Crystal & Symmetry & System & Functional & Density of states within about 0.4 eV of the Fermi energy [states/eV per atom] \\
\hline
Zr-Pt-In compound Zr6PtIn & #200 & neutral platinum-site vacancy (V(Pt)), simulation box of 32 atoms & OFR2 & 1.072 \\
Mg-Pt-Ga compound MgPt6Ga & #123 & substitutional aluminum on the platinum site (Al(Pt)) (next to 4 Mg and 8 Pt), 1 in every 24 substituted & PBEsol & 0.612 \\